Computed values

* amorphous Si$_{40}$O$_{70}$ cell representing SiOₓ at x = 1.75, reaction Si-O + H2 → Si-H + H-O of one molecule with one Si-O bond, at one 1.61 Å bond picked as typical, with the attacked Si bonded to 4 O, and the leaving O to 2 Si at an angle of 123° to the bond: r2SCAN on r2SCAN+rVV10 geometries (remark: not checked against measurements; the glass is a bond-switching model) energy of the molecule beside the bond before it reacts (relative to the free gas and the empty glass) -0.01 eV
* ruthenium metal (Ru) [No. 194], complex of an interstitial O atom and a substitutional P_Ru defect, 96-site supercell, 2.98 Å apart, sharing 3 host neighbours, O beside 4 Ru: r2SCAN displacement of P off the lattice site 0.18 Å
* amorphous In-Ga oxide (In:Ga = 2:1), O atom (bonded to 3 In and 1 Ga; 3.46 Å from the defect) at an O vacancy with one H 4.1 Å away (charge -1; as H on metal; the missing O was bonded to 1 In and 2 Ga; the metals nearest to the vacant site are In at 1.6 Å, In at 1.6 Å, In at 2.9 Å, In at 3.2 Å and Ga at 3.5 Å): r2SCAN (remark: not checked against measurements; a learned potential made the glass; metals trap two of the electrons, and in HSE06 such forms are almost never as stable as charge +1; without the cell's charged background, about 0.2 eV higher per unit of positive charge; with the core hole its sign may differ) initial-state O 1s binding-energy shift (relative to its element's mean in the defect-free film) -0.44 eV, initial-state O 1s binding-energy shift (relative to the same atom without the defect) -0.06 eV
* the aqueous cleavage of the Si-F bond of Si(SiH3)3-F (a cluster model of silicon after a halogen's etch) by water, 6 further explicit waters, in pure water, an alternative to the lowest path found, associative path: r2SCAN-D4/SMD//B3LYP-D4 (remark: this method missed its lab check; rough, as a constrained structure stands in for a saddle) Gibbs energy barrier at 25 °C (largest rise from the reactants or any minimum reached first) 50.9 kJ/mol
* β-Si$_3$N$_4$ (0001) face with 6.0 NH$_2$/nm² plus 6.0 NH/nm², after 4.0/nm² of the NH$_2$ were swapped for F, one impact of a neutral 25 eV Ar atom, incident along the normal, aimed at a point 0.1 Å from the highest Si atom, on a line that passes 0.54 Å from H 0.8 Å above the top and 0.95 Å from N at the top, slab at 0 K, at the moment of the greatest force on the projectile: r2SCAN (remark: not checked against measurements; one trajectory, not a mean) potential energy (relative to the slab at rest and the projectile far away) 14.95 eV
* gallium(III) nitride (GaN), S$_{\mathrm{N}}$-Mn$_{\mathrm{Ga}}$, net spin 3 μB at charge +2 and 4 μB at charge +1: r2SCAN (remark: the pair isn't bound at some charges; from an extrapolated curve; such barriers missed their lab check, and real ones can be far lower) classical capture barrier from the configuration-coordinate curves (electron capture at charge +2) 1.09 eV
* ordered In$_{0.25}$Al$_{0.75}$P [No. 215], point defect Mo$_{\mathrm{In}}$, an ordered alloy: HSE06 emission width at 300 K (hole capture at charge 0) 0.28 eV
* rearranged form of amorphous Al2O3 with F, recoil ejection of AlF2 from the surface, kick along the outward normal to the group AlF2 as a whole with ligands that it shared with its neighbours, which has 4 Al-O and 2 F-Al bonds to the surface and whose Al lies 2.99 Å below the highest atom, 1.11 nm² cell at 0 K, one trajectory after a recoil of 22.45 eV: r2SCAN molecular dynamics (remark: a learned potential made the glass) magnetic moment within the AlF2's atomic spheres (at 6.69 fs) 0.00 μB, magnetic moment within the AlF2's atomic spheres (at 13.68 fs) 0.00 μB, magnetic moment within the AlF2's atomic spheres (at 20.86 fs) 0.00 μB, magnetic moment within the AlF2's atomic spheres (at 29.38 fs) 0.00 μB, magnetic moment within the AlF2's atomic spheres (at 37.49 fs) 0.00 μB, magnetic moment within the AlF2's atomic spheres (at 47.6 fs) 0.00 μB
* 2H-molybdenum ditelluride [No. 194], point defect Ca$_{\mathrm{Mo}}$, with the pure elements as reservoirs: HSE06 (remark: a hybrid suits this metal reservoir poorly; not checked against measurements) formation energy with Fermi level in mid gap 0.80 eV, most stable charge with Fermi level in mid gap -1 e, formation energy with Fermi level at valence band top (charge 0) 1.30 eV, formation energy with Fermi level at valence band top (charge -1) 1.40 eV, formation energy with Fermi level at valence band top (charge -2) 2.22 eV
* rutile TiO2 [P42/mnm], Ir on Ti's site, charge 0, spin 1/2, about C2h symmetry, nucleus: O with 2 Ti at 1.95 to 1.97 Å and 1 Ir at 1.98 Å, 1.98 Å from the atom with the most spin, mean of 2 alike: DD-PBE0 on HSE06 geometries isotropic ¹⁷O hyperfine coupling a -3.86 MHz, axial ¹⁷O hyperfine coupling b (A∥ = a + 2b) -11.3 MHz, quadrupole coupling eQVzz/h of ¹⁷O -4.59 MHz, net spin on the atom (in its Voronoi cell) 0.068 electrons
* zinc(II) oxide (ZnO), point defect Pt$_{\mathrm{Zn}}$, charge -1, 1 unpaired electron, Pt relaxed off the site: HSE06 (partly with r2SCAN force constants) + T-matrix (remark: not checked against measurements; the defect's scattering is probably a little low; a charged defect's resonance can depend on the cell's size; leaves out scattering by the defect's spin or reorientation) lowest resonant phonon-scattering frequency (sharp or broad, from the scattering phase shifts) 1.3 THz
* interstitial O near the SiO$_2$/4H-SiC interfaces on both polar faces, 0.6 Å into the amorphous SiO2 from interface 2, the C face, (000-1), of 4H-SiC against SiO2, bonded to 1 C + 2 Si at charge +2, bonded to 2 Si at charge -2: HSE06 (remark: one site in one model) net spin moment (charge state 0) 0.00 μB, length of the O atom's shortest bond, to C (charge state 0) 1.451 Å, intrinsic atomic orbital (IAO) charge of the O atom (charge state 0) -0.68 e
* single Ir interstitial in amorphous SiOₓ, x = 1.5, charge +1, mean over cells' lowest sites: r2SCAN (remark: this method missed its lab check; the glass is a bond-switching model) distance from Ir to its nearest atom 2.21 Å
* SiH3Cl adsorbed on Si-terminated MnP-type RhSi(011) (axes b < a < c) precovered with 15.2 F per nm², 1.58 nm² cell: r2SCAN+rVV10//rev-vdW-DF2 (remark: the same calculation in rev-vdW-DF2 missed its lab check on clean surfaces; the surface itself rearranges; the layer rearranges into a lower form than its reference; an adsorbed state may be short-lived; the layer has a lower arrangement that the search missed; may include a further rebuilding of the surface; the layer is metastable) adsorption energy (negative if bound) -0.30 eV
* zircon (ZrSiO$_4$), N$_{\mathrm{O}}$-Al$_{\mathrm{Si}}$, charge +3, spin 1/2, about C1 symmetry, nucleus: Zr with 8 O at 2.02 to 2.44 Å, 3.31 Å from the atom with the most spin: HSE06 quadrupole coupling eQVzz/h of ⁹¹Zr -37.6 MHz, field-gradient asymmetry η 0.54, net spin on the atom (in its Voronoi cell) 0.016 electrons, net s spin on the atom (in its PAW sphere) 0.002 electrons, net p spin on the atom (in its PAW sphere) 0.002 electrons, net d spin on the atom (in its PAW sphere) 0.008 electrons
* AlN(10$\bar{1}$0) fully covered with Al-NH$_2$ and N-H groups (one NH$_2$ per top Al, one H per top N), Mg atom (in C5H5Mg; bonded to 3 C, and to 2 N of the surface) of the adsorbed product of the step N-H* + MgCp2 → N-Mg(C5H5)* + CpH, coverage 1.08 per nm²: r2SCAN ΔSCF on r2SCAN+rVV10 geometries (remark: not checked against measurements; the product may have lower forms) core-level Mg 2p3/2 binding-energy shift (relative to Mg bonded to 10 C in gaseous MgCp2) -1.75 eV, initial-state part of the Mg 2p3/2 shift (relative to Mg bonded to 10 C in gaseous MgCp2) -0.65 eV, final-state (screening) part of the Mg 2p3/2 shift (relative to Mg bonded to 10 C in gaseous MgCp2) -1.10 eV
* Si interstitial in a-W$_2$C, relaxed from the largest voids, mean over sites: PBEsol on r2SCAN geometries (remark: the same calculation in r2SCAN missed its lab check; a learned potential made the glass; an estimate, as the glass settled further at some sites; the glass settled further at some sites; other atoms move most in some hops; single hops understate the barrier to diffusion) solution energy at the easiest hop's saddle (against bulk Si) 2.04 eV
* dysprosium(III) oxide (Dy$_2$O$_3$) [No. 206], point defect Ag$_{\mathrm{i}}$: r2SCAN Bader charge of the Ag atom (defect charge +3) 0.87 e, Bader charge of the Ag atom (defect charge +2) 0.70 e, Bader charge of the Ag atom (defect charge +1) 0.46 e
* a-GaZnO (Ga:Zn = 1:5), O atom (neighbours Ga at 1.84 Å (which has 4 O), Zn at 1.91 Å (4 O), Zn at 2.02 Å (4 O); 3.53 Å from the defect) at an O vacancy holding one H (charge -1; as H on metal; the missing O was bonded to 4 Zn; nearest metals Zn at 1.6 Å, Zn at 1.8 Å, Zn at 1.8 Å, Zn at 2.5 Å and Zn at 3.4 Å): LAK on r2SCAN geometries (remark: such values missed their lab check; a learned potential made the glass; metals trap two of the electrons, and in HSE06 such forms are almost never as stable as charge +1) quadrupole coupling C_Q of ¹⁷O -2.82 MHz, field-gradient asymmetry η 0.83
* F occupying the oxygen site in amorphous 1:3:2 In-Ga-Zn oxide, at an O site originally bonded to Ga at 1.86 Å, Ga at 1.89 Å, In at 2.19 Å, Fermi level at the conduction band minimum, against ½F2 and ½O2: HSE06 (relaxed in HSE06) (remark: a learned potential made the glass; not checked against measurements; one site in one model) formation energy (charge +1) -0.25 eV
* rock salt-type GaN:Li,Hf (12.5% Li, 25% Hf, relative to all cations), stress-free, one quasi-random Ga30Hf12Li6N48 cell: r2SCAN+rVV10 effective coordination number of Ga 4.7, mean bond length of Ga 2.055 Å, effective coordination number of Li 5.3, mean bond length of Li 2.239 Å, effective coordination number of Hf 5.8, mean bond length of Hf 2.181 Å
* bare Ag(111), ordered monolayer of the thiol C6HF5S (R-SH → RS* + ½ H2, R = pentafluorophenyl): BEEF-vdW on rev-vdW-DF2 geometries (remark: this kind of calculation missed its lab check; without the metal adatoms that real thiolates bind) packing density with the lowest energy per molecule (out of 2.78, 3.47 and 3.97) 2.78 molecules/nm²
* ordered Mg$_{0.75}$Cd$_{0.25}$Te [No. 215], point defect O$_{\mathrm{Te}}$, an ordered alloy: r2SCAN+rVV10 unpaired electrons (charge +1) 1, unpaired electrons (charge 0) 0.0, unpaired electrons (charge -1) 1, unpaired electrons (charge -2) 0.0, local moment on the O atom (charge -1, in its PAW sphere) 0.07 μB
* 4H-silicon carbide, S$_{\mathrm{C}}$-O$_{\mathrm{C}}$, 4H polytype, charge 0, C1 symmetry, atom: the defect's O, with 2 Si as neighbours: r2SCAN (remark: the structure may be metastable in r2SCAN) bond angle Si-O-Si 142 degrees
* amorphous In-Ga-Zn oxide (In:Ga:Zn = 1:2:1), In atom (bonded to 6 O; to 5 O without the defect; 3.97 Å from the defect) at an O vacancy holding two H (charge 0; as two H on metals; the missing O was bonded to 2 Ga and 1 Zn; nearest metals Zn at 1.7 Å, Ga at 1.9 Å, Ga at 2.1 Å, Ga at 3.1 Å and Zn at 3.3 Å): r2SCAN (remark: not checked against measurements; a learned potential made the glass; with the core hole its sign may differ) initial-state In 1s binding-energy shift (relative to its element's mean in the defect-free film) 0.23 eV, initial-state In 1s binding-energy shift (relative to the same atom without the defect) -0.15 eV
* Si(100)-(2×1) with two H atoms per dimer, one at each end, O atom (in C2HCoO2; bonded to C; one of 2 alike) of the adsorbed product of the step Si-H* + CoCp(CO)2 → Si-Co(CO)2* + CpH, coverage 0.85 per nm²: r2SCAN+rVV10 (remark: the product may have lower forms) bond length O-C 1.15 Å, height above the adsorbate-free surface's top heavy atom 3.1 Å
* a-InZnO (In:Zn = 1:5), Zn atom (bonded to 4 O at 1.95 to 2.07 Å), defect-free, quenched sample 5: HSE06 on r2SCAN geometries (remark: such values missed their lab check; a learned potential made the glass) quadrupole coupling C_Q of ⁶⁷Zn 25.9 MHz
* O vacancy near the HfO$_2$/In-terminated InP(001) interface, 3.3 Å into the amorphous HfO2 from interface 1, the upper cation-terminated (001) face of InP against HfO2, at a site bonded to 4 Hf: HISS (remark: one site in one model; one charge is only metastable; the same calculation in HSE06 missed its lab check) transition level above valence band of InP (+1/0) 2.20 eV
* α-cristobalite SiO$_2$(101) slab bearing 4.9 single silanols (≡Si-OH) per square nanometer of surface, band of the antisymmetric Al-O stretch of OH bonded to Al (one mode per cell) at the reacting site before the step Al-O-H* + HfCl4 → Al-O-HfCl3* + HCl (earlier: AlMe3 monomer binds at O-H and loses Me as CH4, then H2O replaces the grafted group's Me with OH, releasing CH4 (twice)), 1.6 nm² cell: PBEsol mean length of the stretching bonds 1.732 Å
* Hf–O bond cleavage in Hf(OH)$_3$-OHf(OH)$_3$ (a cluster model of HfO$_2$) by HF in aqueous solution, 2 further explicit waters, etchant at 1 mol/L, a path on which the metal first binds the new group: LC-ωPBE-D3(BJ)/SMD//B3LYP-D4 (remark: this method missed its lab check; the change with temperature is unreliable; the metal has fewer neighbors than in many solids, so may react far more easily than its film; the metal may hold too few waters; ωB97M-V's barriers on metals are below measured ones; forms with a further bridge, which can be much lower, were left out) log10 of the Eyring rate per bond in s⁻¹ (80 °C, 1 mol/L of etchant) 5.2
* Ta3B4 [Immm], (101) top surface, current in that plane and perpendicular to [010], single crystal with fully diffuse surfaces: r2SCAN + a Boltzmann size-effect model (remark: not checked against measurements; its bulk resistivity comes from a calculation that missed its lab check) thin-film resistivity at 295 K (5 nm thick) 23.4 μΩ cm, thin-film resistivity at 295 K (10 nm thick) 17.3 μΩ cm, thin-film resistivity at 295 K (20 nm thick) 14.1 μΩ cm
* bixbyite In2O3 [Ia-3], N on O's site next to interstitial H, net spin 1 μB at charge +3 and 0 μB at charge +2, in a metastable form at charge +3: r2SCAN + one-dimensional multiphonon theory with HSE06 coupling (remark: it has rearranged away from the named sites; one charge is never the lowest (negative U); the pair isn't bound at some charges; one vibration describes it poorly; one charge would lose its carrier to a band; from an extrapolated curve; other routes probably dominate; depends on where the coupling is taken; such values missed their lab check badly, and real capture can be far faster) direct multiphonon capture cross-section at 300 K (electron capture at charge +3) 4.8e-16 cm²